{"formula": "trigonal barium silicide", "sg": "P-3m1", "case": "(01-11) slab", "xc": "DFT (PBE)", "work function Φ [eV]": 3.29}
{"formula": "Ca2Pd3Ge", "sg": "R-3m", "case": "(0001) surface", "xc": "r²SCAN+rVV10", "work function Φ [eV]": 2.83}
{"formula": "Nb2Sn5 intermetallic", "sg": "C2/m", "case": "(010) slab", "xc": "r²SCAN+rVV10", "work function Φ [eV]": 4.41}
{"formula": "Yb3SiO", "sg": "Pnma", "case": "(021) slab", "xc": "r²SCAN+rVV10", "work function Φ [eV]": 3.27}
{"formula": "LuOs2As2 (lutetium osmium arsenide)", "sg": "I4/mmm", "case": "(103) slab", "xc": "r²SCAN+rVV10", "work function Φ [eV]": 4.45}
{"formula": "TbRh2Si2 (terbium rhodium silicide)", "sg": "I4/mmm", "case": "(001) slab, another cut", "xc": "r2SCAN meta-GGA", "work function Φ [eV]": 2.80}
{"formula": "Nb4Hg2C3 (niobium mercury carbide)", "sg": "P-3m1", "case": "(0001) slab", "xc": "r²SCAN+rVV10", "work function Φ [eV]": 4.55}
{"formula": "Co3Si", "sg": "Pm-3m", "case": "(111) surface", "xc": "DFT (PBE)", "work function Φ [eV]": 4.86}